Calculated properties

Within DFT-LDA, ordered InP0.5Sb0.5 (space group P-4m2) (shear strain of +2.4% between the [100] and [001] directions) (remark: without LO-TO splitting) is found to have a highest zone-center phonon frequency of 288 cm-1.
Within PET-OMAD-S (machine-learned potential), TaVCSi (space group R3m) (remark: without LO-TO splitting) is found to have a highest zone-center phonon frequency of 699 cm-1.
ordered Cd0.5Zn0.5Cl2 (space group I-4) was studied in DFT (PBEsol) (remark: without LO-TO splitting), where its highest zone-center phonon frequency equals 281 cm-1.
Within DFT-LDA, SnPbSi6 (space group R3m) (remark: without LO-TO splitting) is found to have a highest zone-center phonon frequency of 460 cm-1.
Within DFT (PBE), Ag3Cu3N2 (space group P-4m2) (remark: without LO-TO splitting) is found to have a highest zone-center phonon frequency of 690 cm-1.
ordered Ge2.5Si0.5N4 (space group I-4) was studied in DFT (PBEsol) (remark: without LO-TO splitting), where its highest zone-center phonon frequency equals 865 cm-1.
AlCoCu (space group I4mm) was studied in MACE-MPA-0 (machine-learned potential) (remark: without LO-TO splitting), where its highest zone-center phonon frequency equals 284 cm-1.
ordered In0.5Ga0.5P0.5As0.5 (space group R3m) (-1% isotropic strain within the (0001) plane) was studied in DFT (PBE) (remark: without LO-TO splitting), where its highest zone-center phonon frequency equals 328 cm-1.